Computed values

Pt4Cd3Al in I4/mmm by GGA-PBEsol -> bulk modulus B0 177 GPa
tetragonal PuPt2Si2 in P4/nmm, No. 129, ε_biax = +1.5% in the (001) plane by HSE (remark: not the ground state) -> calculated E_gap 0.00 eV
trigonal PdNi3Au3In5 in P3m1, No. 156 by HSE -> formation energy -0.15 eV per atom
rhombohedral Na3Ag3As2 in R-3m, No. 166, with the lattice vectors of Na3Ag3Sb2 by GGA-PBEsol -> strong-absorption onset (α = 10 μm⁻¹) 1.254 eV, reflectance at 589 nm 47.03 %, index of refraction at 589 nm 4.188, extinction coefficient k at 589 nm 2.170, index of refraction at 193 nm 0.811, extinction coefficient k at 193 nm 1.512